- manganese at a Σ3 (110) twist grain boundary in body-centered cubic molybdenum, substitutional (Mo replaced), solute loading 4.75 atoms per nm²: LDA + Landauer transport (remark: the same calculation in r2SCAN missed its lab check on pure metals' clean boundaries; the functionals differ widely on the added resistance; what a magnetic solute adds depends strongly on the functional; may not be converged) spin-up resistance-area product 1.55 fΩ m², specific resistance for spin-down electrons 1.67 fΩ m²
- Co substituting for Al at the Σ7 (321)[-111] symmetric tilt grain boundary in CsCl-type RuAl, 1.0 solute atoms per nm²: r²SCAN + Landauer transport (remark: this method missed its lab check on pure metals' clean boundaries; what a magnetic solute adds depends strongly on the functional; may not be converged) spin-up resistance-area product 2.19 fΩ m², specific resistance for spin-down electrons 2.11 fΩ m²
- Co-on-Ni substitutional defect at a CsCl-type NiAl Σ5 (210)[001] symmetric tilt CSL boundary, 1.36 solute atoms/nm²: PBEsol + Landauer transport (remark: the same calculation in r2SCAN missed its lab check on pure metals' clean boundaries; the solute hardly binds there; the solute's site lies off the boundary plane; what a magnetic solute adds depends strongly on the functional; the functionals differ on the solute's moment; may not be converged; its magnetic state is unsure) spin-up resistance-area product 1.70 fΩ m², specific resistance for spin-down electrons 1.70 fΩ m²
- (30-31) symmetric tilt grain boundary about the [1-210] axis in hcp Ti: PBEsol + Landauer transport (remark: the same calculation in r2SCAN missed its lab check; its magnetic state is unsure) spin-up resistance-area product 4.88 fΩ m², specific resistance for spin-down electrons 4.88 fΩ m²
- Σ = 13 (320)[001] symmetrical tilt grain boundary decorated with ruthenium in face-centred cubic Cu, substitutional (Cu replaced), solute loading 1.45 atoms per nm²: PBEsol + Landauer transport (remark: the same calculation in r2SCAN missed its lab check on pure metals' clean boundaries; what a magnetic solute adds depends strongly on the functional; the functionals differ on the solute's moment; may not be converged; its magnetic state is unsure) spin-up resistance-area product 0.590 fΩ m², specific resistance for spin-down electrons 0.590 fΩ m²